We ran B3LYP-D4/C-PCM with 12 explicit outer waters on the aqueous [Au(HSO₄)(H₂O)] complex (linear, singlet, ligand bound by 1 sulfuryl O, protonated at sulfuryl O; ligand, in any protonation state: sulfate) (remark: a species often fell apart among outer waters) and found that its mean interatomic distance from Au to the ligand's sulfuryl O is 2.058 Å, its d_avg(Au–OH₂) is 2.057 Å, its count of donated hydrogen bonds to outer-sphere water is 3 and its total number of HBs accepted from the outer solvating waters is 4.